[SOGGA] SnTiS4 (space group P2221, #17): mh* (harmonic average over directions) = 1.389 m_e
[SevenNet-l3i5 (machine-learned potential)] EuCuSF (space group P4/nmm): ΔHf = -2.0 eV atom⁻¹